DFT results

clean germanium-terminated silicon (001) surface, 2×1, reaction Si (adatom) + Ge (top layer) → Si (top layer) + Ge (adatom) (an adatom's exchange into the top layer), in-plane supercell area 2.36 nm² by transition-state theory on HSE06-D3(BJ)//r²SCAN+rVV10 (remark: not checked against measurements) -> log10 of the rate constant of crossing the barrier in s⁻¹ (400 °C) 7.0, log10 of the rate constant of crossing the barrier in s⁻¹ (600 °C) 8.4, log10 of the rate constant of crossing the barrier in s⁻¹ (800 °C) 9.3, log10 of the rate constant of crossing the barrier in s⁻¹ (1000 °C) 9.9
gas-phase dissociative electron attachment e⁻ + ReO3Me → ReO2Me + O⁻ by B2GP-PLYP-D3(BJ)//ωB97X-D3(BJ) (remark: not checked against measurements) -> thermochemical threshold energy at 0 K 5.37 eV
Rh(Ni) Σ11 (113)/[11̄0] symmetric tilt grain boundary, fcc Rh host with Ni at the boundary, on the Rh site under the strongest compression, 1 solute/0.84 nm² by DFT-r2SCAN (remark: this method missed its lab check) -> segregation energy from a substitutional site in bulk Rh (negative if bound) -0.04 eV
gaseous FeBr2(CO)2, name: dibromodicarbonyliron by PBE0-D3(BJ)//ωB97X-D3(BJ) (remark: not checked against measurements) -> vertical ionization energy 8.95 eV, vertical electron affinity 2.04 eV, adiabatic electron affinity 2.75 eV, anion vertical detachment energy 3.16 eV
Zr5CuSn3 (P63/mcm), r2SCAN structure by LAK + Boltzmann transport with a constant mean free path (remark: the same calculation in r2SCAN missed its lab check; a component's sign depends on the scattering that is assumed; may not be converged; so anisotropic that a polycrystal's value can lie far from the mean) -> ordinary weak-field Hall coefficient at 295 K (negative if electron-like) (field along a) 0.207 ×10⁻¹⁰ m³/C, ordinary weak-field Hall coefficient at 295 K (negative if electron-like) (field along c) 4.25 ×10⁻¹⁰ m³/C, ordinary weak-field Hall coefficient at 295 K (negative if electron-like) (averaged over directions) 1.56 ×10⁻¹⁰ m³/C
reaction AlH(EtCp)* → AlH* + (EtCp)* on Al/Ni-terminated NiAl(110) by harmonic transition-state theory on r²SCAN+rVV10//rev-vdW-DF2 (remark: the same calculation in rev-vdW-DF2 missed its lab check on barriers) -> log10 of the forward rate constant in s⁻¹ (200 °C) -5.1, log10 of the forward rate constant in s⁻¹ (300 °C) -1.8, log10 of the forward rate constant in s⁻¹ (400 °C) 0.4, log10 of the backward rate constant in s⁻¹ (300 °C, per site at unit coverages) 0.6
zincblende boron arsenide, P-on-B substitution (PB), defect charge +1, spin moment 1 μB, 1×10²⁰ defects per cm³, phonon-electron scattering not included by r²SCAN + T-matrix and Boltzmann transport (remark: this method missed its lab check on dopants that give free carriers; leaves out scattering by the defect's spin or reorientation; rough, as its electronic state depends on the k-points) -> mean phonon-defect scattering rate from the mass change alone (1.5 THz) 0.017 ns⁻¹, mean phonon-defect scattering rate from the mass change alone (2 THz) 0.057 ns⁻¹, mean phonon-defect scattering rate from the mass change alone (3 THz) 0.37 ns⁻¹, mean phonon-defect scattering rate from the mass change alone (4 THz) 2.0 ns⁻¹, mean phonon-defect scattering rate from the mass change alone (6 THz) 4.2 ns⁻¹, mean phonon-defect scattering rate from the mass change alone (8 THz) 1.1 ns⁻¹
Pb_W in free-standing monolayer 2H-WS₂ by rev-vdW-DF2 (remark: the same atoms are lower as another defect; such values missed their lab check) -> transition level above valence band (+1/0) 0.02 eV, transition level below conduction band (+1/0) 1.84 eV, transition level relative to the vacuum level (+1/0) -5.91 eV, transition level above valence band (0/-1) 0.96 eV, transition level below conduction band (0/-1) 0.91 eV, transition level relative to the vacuum level (0/-1) -4.97 eV
gaseous Ir(hfac), name: (hexafluoroacetylacetonato)iridium by B2GP-PLYP-D3(BJ)//ωB97X-D3(BJ) (remark: not checked against measurements; spin-contaminated) -> vertical electron affinity 1.18 eV
amorphous In-Ga oxide (In:Ga = 1:2), O atom (bonded to 2 In and 2 Ga; 3.70 Å from the defect) at interstitial H (charge -1; as a hydroxyl; nearest metals Ga at 2.5 Å, In at 2.6 Å, Ga at 2.7 Å, In at 2.7 Å and In at 3.5 Å) by LAK on r²SCAN geometries (remark: such values missed their lab check; a learned potential made the glass; metals trap two of the electrons, and in HSE06 such forms are almost never as stable as charge +1; includes a lasting rearrangement of the glass) -> quadrupole coupling C_Q of ¹⁷O 3.01 MHz
clean amorphous HfO₂ surface, etch step *OH + *OH → *O + H2O(g) (H2O forming from OH and a neighbouring OH; once the site has reacted with 2 HCl), 1.19 nm² slab cell by transition-state theory on r²SCAN+rVV10 (remark: not checked against measurements; one patch of a glass that a learned potential made; the initial surface may have a lower form; the products lie above the transition state) -> log10 of the rate constant of crossing the barrier in s⁻¹ (25 °C) -6.0, log10 of the rate constant of crossing the barrier in s⁻¹ (250 °C) 2.2, log10 of the rate constant of crossing the barrier in s⁻¹ (600 °C) 6.6
single Ti adatom per surface supercell on Al-terminated θ-phase CuAl₂(110), cut with its top layer 1.35 Å above the next (Al) layer, termination variant 1, 163 Å² surface cell by r²SCAN + Boltzmann transport (remark: this method missed its lab check on pure metals) -> diffuseness 1 - p of electron scattering (share of drift momentum lost, 0 if specular) 0.578, added resistivity times thickness per surface of a thick film (averaged over current directions) 7.58 μΩ cm nm, added resistivity times thickness per surface of a thick film (current along [001]) 6.60 μΩ cm nm, added resistivity times thickness per surface of a thick film (current along [1-10]) 8.56 μΩ cm nm, diffuse-scattering cross-section per defect 31.3 Å², rise in resistivity times thickness over the clean surface's, scaled to one defect per nm² 4.10 μΩ cm nm
*CH₃CC → *CH₂CC + *H on Al₃Ti(110) (Al-terminated) by optB88-vdW//rev-vdW-DF2 (remark: the same calculation in rev-vdW-DF2 missed its lab check) -> activation barrier from the adsorbed reactant 1.30 eV
alpha-aluminum oxide, C–N defect pair (CO–NO), charge +2, spin 1/2, about C1 symmetry, nucleus: N with 1 C at 1.41 Å and 4 Al at 1.92 to 2.25 Å, part of the defect, 1.41 Å from the atom with the most spin by DFT-HSE06 -> principal ¹⁴N hyperfine value (smallest in size) -5.87 MHz, principal ¹⁴N hyperfine value (middle in size) -6.23 MHz, principal ¹⁴N hyperfine value (largest in size) 17.2 MHz, core-polarization part of the isotropic ¹⁴N hyperfine coupling -6.84 MHz
gas-phase reaction Hf(CH3)2Cp2 + Si(O)(OSiH3)2 → Hf(OSi(OSiH3)2(cyclo[CHCHCHCHCH]))(CH3)2Cp, second reactant: a molecular model of a silanone, which is an Si=O; surface modeled: silica by transition-state theory with Eckart tunneling on PBE0-D3(BJ)//ωB97X-D3(BJ) (remark: not checked against measurements; overstated, as the saddle lies below the reactants) -> log10 of the rate constant in cm³ molecule⁻¹ s⁻¹ (100 °C, high-pressure limit) -15.9, log10 of the rate constant in cm³ molecule⁻¹ s⁻¹ (200 °C, high-pressure limit) -16.0, log10 of the rate constant in cm³ molecule⁻¹ s⁻¹ (300 °C, high-pressure limit) -16.1, log10 of the rate constant in cm³ molecule⁻¹ s⁻¹ (400 °C, high-pressure limit) -16.1
the aqueous reaction CH3C(O)OOH + SiH(OH)(SiH3)2 → CH3COOH + SiH(OH)(SiH3)(OSiH3), undissociated molecules at 1 mol/L in pure water, no explicit solvent by r²SCAN-D4/SMD//B3LYP-D4 (remark: checked against only a few measurements) -> Gibbs energy of reaction at 25 °C -508.2 kJ/mol
reaction Ir(MeCp)* + O* → Ir(cyclo[C(CH2)CHCHCHCH])* + OH* on Ir(111) by harmonic transition-state theory on RPBE//rev-vdW-DF2 (remark: the barrier may be too low, as DFT didn't follow the whole path) -> log10 of the forward rate constant in s⁻¹ (200 °C, per site at unit coverages) -1.3, log10 of the forward rate constant in s⁻¹ (300 °C, per site at unit coverages) 1.0, log10 of the forward rate constant in s⁻¹ (400 °C, per site at unit coverages) 2.7, log10 of the backward rate constant in s⁻¹ (300 °C, per site at unit coverages) 7.9
bare Ru(0001) surface, reaction [C3H7O]* + HfCl4 → Cl* + [C3H7O]HfCl3* at a full inhibitor layer of isopropanol (bound by iPrOH → C3H7O* + ½ H2; 3.8 per nm²), less one molecule per cell,, in-plane cell area 1.57 nm² by optB88-vdW//r²SCAN+rVV10 (remark: not checked against measurements; a higher saddle may lie on the way; an unconfirmed saddle) -> transition-state energy (relative to the separated reactants) -2.79 eV, activation barrier (from the adsorbed state) 0.22 eV
asymmetric Σ3 (774)//(558) tilt boundary about [11̄0] in BCC W by DFT-PBEsol (remark: the same calculation in r2SCAN missed its lab check) -> grain boundary energy 2.385 J/m²
gas-phase dissociative electron attachment e⁻ + SiCl(OMe) → SiCl⁻ + OCH3 by PBE0-D3(BJ)//ωB97X-D3(BJ) (remark: not checked against measurements) -> thermochemical threshold energy at 0 K 3.26 eV
Mn(OH)₂ → Mn(OH) + OH (gas phase) by B2GP-PLYP-D3(BJ)//ωB97X-D3(BJ) (remark: not checked against measurements) -> bond dissociation energy at 0 K 4.36 eV
(111) generalized stacking fault at the midpoint of the 1/6[112̄] shear in an fcc Cu₀.₈₃₃Al₀.₁₆₇ random solid solution, local composition same as the bulk alloy (unsegregated) by DFT-r2SCAN (remark: rough) -> expansion normal to the fault 0.05 Å
single gas-phase pair of neutral Zn and Sb atoms, CM-frame energies, classical scattering off the repulsive wall of the lowest electronic state found by scalar-relativistic CCSD(T) (remark: not checked against measurements) -> momentum-transfer cross section (at 100 eV) 4.43 Å², momentum-transfer cross section (at 300 eV) 2.86 Å²
(0001)-oriented wurtzite-type Al₀.₇₅Sc₀.₂₅N between B-terminated TiB₂(0001) electrodes at zero bias, thickness 8 cation layers, zigzag-chain ordering of the minority cation, TiB₂ in the AlB₂ structure strained to the film's in-plane lattice, single domain, abrupt interfaces by TASK on r²SCAN+rVV10 geometries (remark: the same calculation in HSE06 missed its lab check; the electrode is strained by up to 6.8%) -> electron barrier (interface that the polarization points away from) 1.65 eV, electron barrier (interface that the polarization points toward) 3.09 eV, hole barrier (interface that the polarization points away from) 3.30 eV, hole barrier (interface that the polarization points toward) 1.87 eV